{"compound": "Na2InPuBr6", "space_group": "R3", "method": "r2SCAN+rVV10 shifted to the HSE06 gap", "calculated absorption onset energy minus bandgap [eV]": 0.17, "direct absorption edge (α = 10 μm⁻¹) [eV]": 5.01, "direct optical absorption coefficient α at λ = 589 nm [per μm]": 0.00, "limiting efficiency of a 0.5-micrometre-thick solar cell based on the direct absorption spectrum [%]": 4.9}